Crystal; Space group; Method; Remark; Result
Bi6SnO12; R-3; DFT (r2SCAN); -; magnetic moment at the Bi site 0.03 μB
La4Pd3Ga; Pmm2; DFT (r2SCAN); -; resistivity × MFP, worst axis 39.9 ×10⁻¹⁶ Ω m²
dipotassium monofluorophosphate (K2PO3F); Pnma; DFT (r2SCAN); -; bulk modulus B0 32 GPa
V2O3F3; P1; r2SCAN+U; -; "B/G 0.64; longitudinal sound velocity vL 5.05 km s⁻¹; transverse wave speed cT 3.59 km s⁻¹; mean acoustic wave velocity 3.89 km s⁻¹; Debye temperature TD 499 K; κph,min 1.3 W m⁻¹ K⁻¹"
Ca3Pd2Cu7; R-3m; DFT (r2SCAN); -; "R(450 nm) 51 %; R(550 nm) 54 %; R(633 nm) 60 %; R(650 nm) 61 %"
YAg2GeSe4; Cm; DFT (r2SCAN); -; "perceptual lightness L* 62; a* -3; CIELAB b* -8; CIELAB chroma C* 9"
Ba2In3Ge; Pmm2; DFT (r2SCAN); -; V/N 33.9 Å^3/atom
Au2InTe4; I41/amd; r2SCAN+rVV10; -; "real permittivity ε′ at 633 nm 8.1; imaginary part of the relative permittivity at 633 nm 17"
Ra2SrPoO6; R-3; DFT (r2SCAN); -; "mean Ra Bader volume 27.7 Å³; mean Sr Bader volume 15.4 Å³; mean Po Bader volume 11.4 Å³; mean O Bader volume 15.3 Å³"
Na3LiPa2Te6; C2/m; r2SCAN+rVV10; -; theoretical smallest direct gap 0.87 eV
TaWSi; Pnma; DFT (r2SCAN); -; "small-sphere absorption in water over the 400–700 nm range 12 μm²/μm³; small-sphere absorption in water over the 700–1350 nm range 5.3 μm²/μm³"
Y2Pd3Al9; C2/c; DFT (r2SCAN); metallic, and in good metals electrons carry most of the heat; "B/G 1.57; longitudinal sound velocity vL 6.34 km s⁻¹; transverse wave speed cT 3.72 km s⁻¹; mean acoustic wave velocity 4.12 km s⁻¹; Debye temperature TD 477 K; κph,min 1.2 W m⁻¹ K⁻¹"
BaMn2TiSi2O10; P21/m; hybrid DFT (HSE06); -; theoretical band gap 1.69 eV
Ag4SbTe2; C2; r2SCAN+rVV10; -; resistivity × MFP, worst axis 75.7 ×10⁻¹⁶ Ω m²
Mg4Pd5Sn4; R3m; DFT (r2SCAN); -; "real permittivity ε′ at 633 nm -11; imaginary part of the relative permittivity at 633 nm 3.9"
MgNi4CoO8; P-1; r2SCAN+U; -; "B/G 1.76; longitudinal sound velocity vL 7.18 km s⁻¹; transverse wave speed cT 4.08 km s⁻¹; mean acoustic wave velocity 4.54 km s⁻¹; Debye temperature TD 628 K; κph,min 1.8 W m⁻¹ K⁻¹"
Hg3Tl; Pm-3m; DFT (r2SCAN); -; theoretical band gap 0.00 eV
C30H28Cl2N4O2Pt; P-1; r2SCAN+rVV10; -; "mean N Bader volume 10.8 Å³; mean H Bader volume 6.6 Å³; mean Pt Bader volume 20.5 Å³; mean C Bader volume 10.3 Å³; mean O Bader volume 13.1 Å³; mean Cl Bader volume 31.6 Å³"
Co2OF3; C2/m; r2SCAN+U; -; "E above hull 69 meV atom⁻¹; ρ_calc 4.81 g/cm^3"
MgInF3; C2/m; r2SCAN+rVV10; -; "elastic stiffness constant C11 53.3 GPa; elastic stiffness constant C12 16.9 GPa; elastic stiffness constant C13 5.2 GPa; elastic stiffness constant C22 100 GPa; elastic stiffness constant C23 17.9 GPa; elastic stiffness constant C33 29.2 GPa"
Mg2Au8Sn; Immm; DFT (r2SCAN); -; "small-sphere absorption in water over the 400–700 nm range 19 μm²/μm³; small-sphere absorption in water over the 700–1350 nm range 3.1 μm²/μm³"
Hf4Ir2In5; P2/m; DFT (r2SCAN); -; resistivity × MFP, worst axis 53.1 ×10⁻¹⁶ Ω m²
AgZn3GaS5; P1; r2SCAN shifted to the HSE06 gap; -; "refractive index at 589 nm in a direction 32° from the b axis 2.44; n(589 nm) at 51° from c 2.44; refractive index n at 4° from [100] (λ = 589 nm) 2.46"
Au5GeBi; P4/mmm; DFT (r2SCAN); -; "average Au Bader charge -0.23 e; average Ge Bader charge 0.48 e; average Bi Bader charge 0.69 e"